slab model of the orthorhombic Pca21 HfO$_2$ (111) surface (free-standing, 5 cation layers), c as the polar axis, unpassivated; one-shot HSE06 on r2SCAN+rVV10 orbitals and geometries (remark: not checked against measurements; the k-mesh can miss a band edge); bulk-referenced electron affinity (positive polarization face) 0.81 eV; bulk-based EA of the negatively polarized surface 3.04 eV